First-principles data

| crystal | theory | remark | base-10 logarithm of the forward reaction rate constant in s⁻¹ at 200 °C | base-10 logarithm of the forward reaction rate constant in s⁻¹ at 300 °C | base-10 logarithm of the forward reaction rate constant in s⁻¹ at 400 °C | common logarithm of the rate constant of the back reaction in s⁻¹ per site, at 300 °C and unit coverages | log10 of the probability of reaction per surface impingement from the gas at 300 °C |
|---|---|---|---|---|---|---|---|
| cleavage of cyclo[C(CH2CH3)(SiCl3)CHCHCHCH]* into (EtCp)* and SiCl3* on the Si-terminated (011) facet of IrSi (cell edges b < a < c) | harmonic transition-state theory on r2SCAN+rVV10//rev-vdW-DF2 | the same calculation in rev-vdW-DF2 missed its lab check on barriers; only an estimate, as no saddle converged | -8.0 | -4.0 | -1.1 | -14.5 | -4.7 |